{"formula": "triclinic C2H20CdN6O12S2", "sg": "P-1, #2", "xc": "r2SCAN+rVV10", "theoretical band gap [eV]": 5.03}